RhIn5 (Pmma) / GGA-PBEsol / density of electronic states g(E) within roughly 0.4 eV on either side of the Fermi level: 0.359 states/eV per atom
ZrFe6Ge4 (No. 166), (0001) face, 19.7 Å thick film / r²SCAN (remark: not the ground state) / avg. NN distance r_NN: 2.534 Å / film thickness (nucleus to nucleus): 19.15 Å / min. internuclear distance: 2.481 Å
AlInSe2 (No. 140), (1 0 0) face, 4.1 Å thick film / r²SCAN / electron affinity (EA): 5.38 eV
Ba2NH (barium hydride nitride) (No. 164) / GGA-PBEsol / G_H: 19.83 GPa / Hill-averaged Young's modulus: 49.90 GPa / elastic tensor component C11: 71.43 GPa / elastic tensor component C12: 37.93 GPa / elastic tensor component C13: 8.48 GPa / elastic tensor component C33: 63.64 GPa
PtRu4 (No. 194) / HSE / density of electronic states g(E) within roughly 0.2 eV on either side of the Fermi level: 0.771 states/eV per atom
PtRh2Fe (No. 123), neutral Fe-on-Pt antisite defect, 32-atom host supercell, chemical potentials taken from the elemental phases / PET-OMat-S (machine-learned potential) / defect formation enthalpy ΔH_f: 0.51 eV
Co3Si (No. 63), (0 1 0) face, 3.7 Å thick film / GGA-PBEsol / density of electronic states g(E) within roughly 0.2 eV on either side of the Fermi level: 1.578 states/eV per atom / spin polarization near the Fermi level: -62.49 % / highest spin magnetic moment among all atomic sites: 1.831 μB
GaTeSiAs (No. 156), 2D sheet, layer count 1 / rev-vdW-DF2 (remark: doubtful) / electron affinity (EA): 4.49 eV
Pd8Ni3Pt (P1) / r²SCAN / mean atomic volume: 14.2 Å³ per atom
NbZrTe4 (No. 12), 2D sheet, N = 2 layers / r2SCAN+D3(BJ) / avg. NN distance r_NN: 2.832 Å / vertical height h between the lowest and highest atoms: 10.44 Å / mean interlayer spacing ⟨d⟩: 6.783 Å
hexagonal Pd2Ge, Pb substitutional on Pd (11-fold site), Pb doping level: 16.7% / HSE12s+SOC / density of electronic states g(E) within roughly 0.4 eV on either side of the Fermi level: 0.289 states/eV per atom
L12 Rh3V, Na substitutional on vanadium, 1 out of 8 / GGA-PBEsol / substitution energy: 2.89 eV
HfCu2Tl2S4 (No. 12), (0 1 0) face, 3.7 Å thick film / HSE / calculated smallest direct gap: 1.699 eV
Pt2ThB2C (No. 139), (1 0 0) face, 5.7 Å thick film / r²SCAN / density of electronic states g(E) within roughly 0.2 eV on either side of the Fermi level: 0.528 states/eV per atom
SnNiRhLaAs (No. 129) / DFT-LDA (remark: doubtful: it includes the strain energy of another functional's geometry) / ΔH_f: -0.83 eV atom⁻¹
cubic CaSiO3 perovskite (Pm-3m), Re substituting for Ca, 1 in 7 / r²SCAN / unit-cell edge length a: 3.583 Å / ⟨d_NN⟩ (dopant site, 12-fold coordination): 2.556 Å / volumetric strain based on volume per atom: 0.625 %
Zr3GeO8 (I-42m), Na substituting for Zr (8-fold site), 1 in 6 / mBEEF / calculated max. energy gap near E_F: 3.716 eV / calculated occupied-unoccupied gap: 0.094 eV
In5N2PAs2 (No. 44), neutral In-site vacancy (next to 3 N), 30-site supercell / r2SCAN+D3(BJ) / density of electronic states g(E) within roughly 0.4 eV on either side of the Fermi level: 0.327 states/eV per atom
Sr2CdSb2 (Cmc21), (100) surface, 7.1 Å film / GGA-PBEsol / surface energy σ: 0.79 J m⁻²
CoPtSi (F-43m), (110) surface, 3.9 Å film / GGA-PBEsol / total magnetic moment per atom: 0.41 μB per atom
SnHf4Se9Te (No. 8), neutral Se-site vacancy (site 9 of 9), 30-site supercell / r2SCAN+D3(BJ) / average outward relaxation of the first-neighbor shell around the defect: 0.332 Å / largest displacement of a host atom: 0.359 Å
AlCu5Ni6 (No. 71), (0 0 1) face, 10.7 Å thick film / GGA-PBEsol / work function Φ: 4.92 eV
Cu3CaGe4O12 (No. 204) / r²SCAN / total magnetic moment per atom: 0.15 μB per atom
Ti2SbTe2 (No. 166), 2D sheet, layer count 1 / r2SCAN+D3(BJ) / avg. NN distance r_NN: 2.766 Å / vertical height h between the lowest and highest atoms: 6.637 Å / unit-cell edge length a: 3.836 Å